Simulation summary

Cd3ZnTe2S2 [Cmm2] / PET-MAD-S 1.6+D3(BJ) (machine-learned potential) / transverse wave speed cT in a polycrystalline solid: 1.794 km/s / θD from the mean sound velocity: 198.1 K
Ta2NbW3C5 [P1] / PET-OMAD-S (machine-learned potential) / transverse wave speed cT in a polycrystalline solid: 3.428 km/s / θD from the mean sound velocity: 508.0 K